formula, symmetry, functional, formation energy referenced to the I-4 phases of In5As4Sb and In5P4Sb [meV per atom]
In5As3PSb, P1, GGA-PBEsol, 1.042